{"formula": "a free-standing (100) film of 8 cation layers cut from tetragonal (P42/nmc) ZrO2", "case": "indexed on a 3.6 × 3.6 × 5.2 Å cell, at +3% biaxial strain, bare", "xc": "r²SCAN+rVV10", "remark": "not checked against measurements; the film left that phase as it relaxed, and what it became depends on the search", "cation sublattice layer spacing L1–L2 (L1 at the surface, both faces averaged) [Å]": 1.064, "cation sublattice layer spacing L2–L3 (L1 at the surface, both faces averaged) [Å]": 2.511, "cation sublattice layer spacing L3–L4 (L1 at the surface, both faces averaged) [Å]": 1.210, "cation sublattice layer spacing L4–L5 (L1 at the surface, both faces averaged) [Å]": 2.414}
{"formula": "free-standing Hf0.5Zr0.5O2 slab (parent phase: polar orthorhombic Pca21, orientation: (101), cation layers: 8)", "case": "1×2 slab, polar along c, layer-by-layer Hf/Zr ordering, each 74 Å² cell carrying 3 added F⁻ on its positive face and 3 F in place of O on its negative face", "xc": "r²SCAN+rVV10", "remark": "not checked against measurements", "cation interlayer distance d_1,2, counted from the positive polar face [Å]": 1.632, "cation interlayer distance d_2,3, counted from the positive polar face [Å]": 1.884, "cation interlayer distance d_3,4, counted from the positive polar face [Å]": 1.744, "cation interlayer distance d_4,5, counted from the positive polar face [Å]": 1.850, "cation interlayer distance d_5,6, counted from the positive polar face [Å]": 1.753, "cation interlayer distance d_6,7, counted from the positive polar face [Å]": 1.891}
{"formula": "substrate-free HfO2 film 6 cation layers thick, cut parallel to the (100) plane of the monoclinic P21/c crystal", "case": "biaxial strain ε = +3%, bare surfaces", "xc": "r²SCAN+rVV10", "remark": "not checked against measurements", "cation sublattice layer spacing L1–L2 (L1 at the surface, both faces averaged) [Å]": 2.123, "cation sublattice layer spacing L2–L3 (L1 at the surface, both faces averaged) [Å]": 2.735, "cation sublattice layer spacing L3–L4 (L1 at the surface, both faces averaged) [Å]": 2.169}
{"formula": "(110) slab in vacuum with 10 cation layers cleaved from bulk rock-salt MgO (space group Fm-3m)", "case": "2×2 supercell, 3 H2O adsorbed on each surface per 50 Å² cell", "xc": "r²SCAN+rVV10", "remark": "not checked against measurements; sensitive to the arrangement of H", "separation of cation layers 1 and 2 (layer 1 at the face with the higher vacuum level) [Å]": 1.513, "separation of cation layers 2 and 3 (layer 1 at the face with the higher vacuum level) [Å]": 1.469, "separation of cation layers 3 and 4 (layer 1 at the face with the higher vacuum level) [Å]": 1.487, "separation of cation layers 4 and 5 (layer 1 at the face with the higher vacuum level) [Å]": 1.477, "separation of cation layers 5 and 6 (layer 1 at the face with the higher vacuum level) [Å]": 1.484, "separation of cation layers 6 and 7 (layer 1 at the face with the higher vacuum level) [Å]": 1.476}